r2SCAN run on sulvanite-type copper vanadium selenide (111), V-terminated, with 3 Se beneath, from the bulk band edges finished: ionization energy = 4.44 eV